Computed values

* ZrSeS (Cm, no. 8): r2SCAN+D3(BJ) mean separation ⟨d⟩ between sulfur and its 3 closest neighbors 2.570 Å, mean separation ⟨d⟩ between selenium and its 3 closest neighbors 2.683 Å
* Li$_2$PbGeSe$_2$S$_2$ (Fmm2, no. 42): HSE06 mean separation ⟨d⟩ between sulfur and its 3 closest neighbors 2.399 Å
* Hf2Sn2Se3S5 (Cm): r2SCAN+D3(BJ) mean separation ⟨d⟩ between sulfur and its 3 closest neighbors 2.562 Å, mean separation ⟨d⟩ between selenium and its 3 closest neighbors 2.677 Å
* Ga$_4$Se$_5$S (Cm, no. 8): r2SCAN+D3(BJ) mean separation ⟨d⟩ between sulfur and its 3 closest neighbors 2.474 Å, mean separation ⟨d⟩ between selenium and its 3 closest neighbors 2.494 Å
* MgIn$_2$Se$_3$S (P1, no. 1): r2SCAN mean separation ⟨d⟩ between sulfur and its 3 closest neighbors 2.481 Å
* Ga$_4$TeS$_3$Se$_2$ (Cm, no. 8): HSE06 mean separation ⟨d⟩ between sulfur and its 3 closest neighbors 2.338 Å, mean separation ⟨d⟩ between tellurium and its 3 closest neighbors 2.640 Å
* Ti$_3$S$_2$O$_4$ (C2/m, no. 12): r2SCAN+D3(BJ) mean separation ⟨d⟩ between sulfur and its 3 closest neighbors 2.435 Å, mean separation ⟨d⟩ between oxygen and its 3 closest neighbors 1.958 Å